| formula | system | method | remark | result |
|---|---|---|---|---|
| 4L-MoSe2 in the AbA-BcB-AbA-BcB configuration | sites lettered from the bottom, anions in capitals, in an applied vertical field D/ε0, positive upward, atoms held fixed, steps are vacuum above minus below, without the applied field's own drop | HSE06 on r2SCAN+rVV10 geometries | not checked against measurements | Δφ (D/ε0 = -2 V/nm) -4477.1 mV; Δφ (D/ε0 = 0 V/nm) -46.6 mV; Δφ (D/ε0 = 2 V/nm) 4383.7 mV |
| 4L-WSe2 in the AbA-BcB-AbA-BcB configuration | sites lettered from the bottom, anions in capitals, in an applied vertical field D/ε0, positive upward, atoms held fixed, steps are vacuum above minus below, without the applied field's own drop | r2SCAN+rVV10 | not checked against measurements | Δφ (D/ε0 = -2 V/nm) -4488.4 mV; Δφ (D/ε0 = -1 V/nm) -2266.7 mV; Δφ (D/ε0 = -0.4 V/nm) -935.0 mV; Δφ (D/ε0 = 0 V/nm) -47.1 mV; Δφ (D/ε0 = 0.4 V/nm) 840.7 mV; Δφ (D/ε0 = 1 V/nm) 2172.5 mV |
| MoS2 monolayer covered by a parallel-oriented WS2 monolayer in AbA BcB registry | sites lettered from the bottom, anions in capitals, strained to a common lattice, in an applied vertical field D/ε0, positive upward, atoms held fixed, steps are vacuum above minus below, without the applied field's own drop | LDA | not checked against measurements | Δφ (D/ε0 = -2 V/nm) -2109.4 mV; Δφ (D/ε0 = -1 V/nm) -1074.8 mV; Δφ (D/ε0 = -0.4 V/nm) -454.1 mV; Δφ (D/ε0 = 0 V/nm) -40.3 mV; Δφ (D/ε0 = 0.4 V/nm) 373.3 mV; Δφ (D/ε0 = 1 V/nm) 994.3 mV |